First-principles data

crystal & case & theory & remark & result \\
\hline
bare Ta(110) surface & surface Ta atom (bonded to 10 Ta, and to Al of the adsorbate; level with the adsorbate-free surface's top heavy atom) beside the adsorbed product of the step AlCl3 → AlCl2* + Cl*, adsorbed at an areal density of 0.81/nm² & PBEsol ΔSCF on r2SCAN+rVV10 geometries & its lab check passed, but had no case like this; the product may have lower forms & Ta 4f7/2 binding energy (referenced to the Fermi level, calibrated to one measured line) 21.72 eV; Ta 4f7/2 binding energy shift relative to the substrate peak 0.15 eV \\
bare, distorted (100) surface of cubic TaN & surface Ta atom (bonded to 5 N, and to O and C of the adsorbate; 0.6 Å below the adsorbate-free surface's top heavy atom; one of 2 alike) beside intact adsorbed W(CO)6, adsorbed at an areal density of 0.65/nm² & PBEsol ΔSCF on r2SCAN+rVV10 geometries & its lab check passed, but had no case like this; the thin slab distorts; the surface is metastable, as it has a lower form; a lower magnetic state wasn't used; the slab is probably too thin, so it may be 0.4 eV off; its calibration, in a metal, may not carry over & Ta 4f7/2 binding energy (referenced to the Fermi level, calibrated to one measured line) 23.93 eV \\